{"compound": "gaseous AsCl2(NHtBu)⁺", "system": "doublet, cation of: (tert-butylamino)dichloroarsine", "method": "ωB97X-D3(BJ)", "remark": "the ion is at best metastable", "max. Hirshfeld spin on any one Cl atom": 0.07, "Hirshfeld spin population on the tert-butylamido ligand": 0.91}
{"compound": "gaseous MoCl3(NEt2)⁺", "system": "doublet, cation of: trichloro(diethylamido)molybdenum", "method": "ωB97X-D3(BJ)", "max. Hirshfeld spin on any one Cl atom": 0.09, "spin population on the NEt₂ group from Hirshfeld partitioning": -0.04}
{"compound": "gaseous TaCl4(OSiH3)⁺", "system": "doublet, cation of: tetrachloro(siloxo)tantalum", "method": "ωB97X-D3(BJ)", "max. Hirshfeld spin on any one Cl atom": 0.50, "Hirshfeld spin population on the siloxo ligand": 0.00}
{"compound": "gaseous MoCl5(NHMe)⁺", "system": "doublet, cation of: pentachloro(methylamido)molybdenum", "method": "ωB97X-D3(BJ)", "remark": "the ion is at best metastable", "max. Hirshfeld spin on any one Cl atom": 0.04, "Hirshfeld spin population on the methylamido ligand": 0.94}
{"compound": "gaseous WCl3(NH2)⁻", "system": "quartet, anion of: amidotrichlorotungsten", "method": "ωB97X-D3(BJ)", "max. Hirshfeld spin on any one Cl atom": 0.14, "Hirshfeld spin density on the amido ligand": 0.07}
{"compound": "gaseous SnCl4(NHMe2)⁻", "system": "doublet, anion of: tetrachloro(dimethylamine)tin", "method": "ωB97X-D3(BJ)", "max. Hirshfeld spin on any one Cl atom": 0.17, "Hirshfeld spin population on the dimethylamine ligand": 0.08}
{"compound": "gaseous MoCl4(NCMe)", "system": "name: (acetonitrile)tetrachloromolybdenum", "method": "ωB97X-D3(BJ)", "max. Hirshfeld spin on any one Cl atom": 0.15, "Hirshfeld spin population on the acetonitrile ligand": 0.05}
{"compound": "gaseous GeCl3(OiPr)⁻", "system": "doublet, anion of: trichloro(isopropoxy)germane", "method": "ωB97X-D3(BJ)", "max. Hirshfeld spin on any one Cl atom": 0.23, "net spin on the OCH(CH₃)₂ ligand by Hirshfeld partitioning": 0.04}